r²SCAN+rVV10 predicts that rhombohedral As(0001) on a tetragonal Cu2HgGeS4(110) substrate has a shortest nearest-neighbour distance across the interface of 2.34 Å and an interface dipole potential step ΔV of -0.643 eV. r²SCAN+rVV10 predicts that cubic GaAs(100) on an orthorhombic BaTiO3(100) substrate, lattice match 2 has a W_sep of 1.32 J m-2, a shortest nearest-neighbour distance across the interface of 1.87 Å and an interface dipole potential step ΔV of 0.155 eV. r²SCAN+rVV10 with HSE06 band edges gives the cubic Pt(111)/trigonal GaPO4(0001) interface (remark: this method failed a lab check: a barrier's change between two metals on one substrate) an n-type Schottky barrier height of 2.90 eV and a p-type Schottky barrier height of 3.82 eV. r2SCAN gives AuBe deposited on a-ZrO2 (remark: a learned potential made the glass) a metal work function after separation from the dielectric of 4.13 eV and an unrelaxed W_sep of 2.71 J m-2. r²SCAN+rVV10 predicts that hexagonal CoSn(10-10) on a cubic TaN(100) substrate, lattice match 2 has a W_sep of 2.24 J m-2, a shortest nearest-neighbour distance across the interface of 1.93 Å and a work function of the film minus that of the substrate of 1.32 eV. r²SCAN+rVV10 gives cubic YPtSb(110) on a cubic Ag2MoO4(110) substrate a W_sep of 2.05 J m-2, a shortest nearest-neighbour distance across the interface of 2.23 Å and an interface dipole potential step ΔV of -1.41 eV. r²SCAN+rVV10 gives P63/mmc La(0001) on Fm-3m PbF2(111) (remark: this method failed a lab check: work of separation) a W_sep of 4.73 J m-2. r²SCAN+rVV10 with HSE06 band edges gives monolayer MoTe2/Ru(0001) (remark: this method failed a lab check: a barrier's change between two contacts, against spectra) an n-type Schottky barrier height of 0.736 eV and a p-type Schottky barrier height of 0.639 eV. r²SCAN+rVV10 gives cubic Al(111) on a monoclinic Bi2Se3O10(110) substrate (remark: this method failed a lab check: work of separation) a W_sep of 2.55 J m-2. r²SCAN+rVV10 gives tetragonal Nb4O5(100) on a cubic BeTe(110) substrate (remark: this method failed a lab check: work of separation) a W_sep of 1.79 J m-2. r²SCAN+rVV10 gives a vertical ZrSe3/HgI2 heterostructure of monolayers an interlayer binding energy of 10.8 meV/Å^2, an interlayer distance of 3.64 Å and a potential step due to the interface dipole of -0.0198 eV. r²SCAN+rVV10 gives cubic MgPd(110) on a monoclinic SrSiO3(11-1) substrate (remark: this method failed a lab check: work of separation) a W_sep of 0.735 J m-2. r²SCAN+rVV10 with HSE06 band edges gives R-3m Sr2NBr(10-14) on Pna21 CdP2(100) a VBO (film relative to the substrate) of -0.411 eV and a CBO (film relative to the substrate) of 0.350 eV. r2SCAN predicts that the (111) surface of TaBaO3 (#221) has a surface energy σ of 1.47 J m-2. r2SCAN predicts that rock salt CaO has a modulus of rigidity (G) of 82 GPa and an E-modulus of 200 GPa. Experimentally, CaO (Fm-3m) has a shear modulus of 80.59 GPa (300 K) and a Young's modulus of 181 GPa (polycrystal, 273 K). r²SCAN+rVV10 predicts that Fm-3m Cu(111) on Fm-3m SrS(100) (remark: this method failed a lab check: work of separation) has a W_sep of 0.928 J m-2.